r²SCAN predicts that Ga2Al2N3P (Cm) (-2% uniaxial strain along [001]) has an energy relative to the unstrained cell of 3.552 meV/atom and a uniaxial stress, positive in tension of -4.313 GPa.
optPBE-vdW predicts that Au2SnBi (Amm2) (remark: doubtful) has a density of states within about 0.4 eV of the Fermi level of 0.410 states/eV per atom.
LDA predicts that LiS (No. 194) (under biaxial strain of +1.5% in the (0001) plane) has a hole mass (harmonic mean over directions) of 0.860 m_e.
HSE06 predicts that ordered ZrAs0.25P0.75 (No. 221) (remark: doubtful: it includes the strain energy of another functional's geometry) has a formation energy of -1.45 eV/atom.
PET-OMat-S (machine-learned potential) predicts that ordered Sn0.2Ge0.4Si0.4 (No. 44) ([100] axis strained uniaxially by +1.5%) has a volume of 24.8 Å³/atom.
evGW0@PBEsol gives ScGe2SbTe5 (No. 156) (under biaxial strain of +2% in the (0001) plane) a calculated band gap of 0.64 eV.
WC predicts that Ta2Zn (No. 69) ([010] axis strained uniaxially by +2%) has a density of states within about 0.2 eV of the Fermi level of 0.797 states/eV per atom and a mean Fermi velocity of 4.434 10⁵ m/s.
TPSS predicts that LaCsSeTe (No. 160) has a volume of 40.2 Å³/atom.